We ran transition-state theory on PBE0-D3(BJ) on r2SCAN+rVV10 geometries on one He atom in HfO2 in non-crystalline form (remark: not checked against measurements; a learned potential made the glass; uncertain by an order of magnitude or more; a real film may be far more permeable; in some cells the top is approximate, as no saddle converged) and found that its log10 permeability in mol/(m s Pa) at 25 °C (dilute-gas limit, median of 5 cells) is -45.5, its log10 permeability in mol/(m s Pa) at 200 °C (dilute-gas limit, median of 5 cells) is -33.7 and its log10 permeability in mol/(m s Pa) at 400 °C (dilute-gas limit, median of 5 cells) is -27.7.
We ran r2SCAN+rVV10 on polar orthorhombic (Pca21) HfO2 with Ti on 12.5% of the cation sites ((111) film, 0% epitaxial strain, one Hf28Ti4O64 SQS supercell) and found that its volumetric mass density is 9.914 g cm⁻³ and its effective polar-mode frequency is 292 cm-1.
When the reaction SiH3* → SiH* + H2(g) (elimination from an adsorbed fragment; the group's H leaves with one of its own H atoms) at two bonded surface atoms (Ge-SiH3 and Ge-H) on otherwise H-passivated Ge(110) surface (1.36 nm² surface cell) is calculated with RPBE//r2SCAN+rVV10 (remark: not checked against measurements; the saddle covers only part of the step), the activation barrier is 2.09 eV and the ΔE‡_rev (adsorbed products) is 0.50 eV.
When the reaction Zn* + 2 F* + PMe3(g) → Zn vacancy + ZnF2(PMe3)(g) at a top Zn atom (originally bonded to 5 F) on (110) ZnF2 (1.65 nm² surface cell) is calculated with HSE06-D3(BJ)//r2SCAN+rVV10 (remark: not checked against measurements), the overall reaction energy per atom removed is 2.52 eV.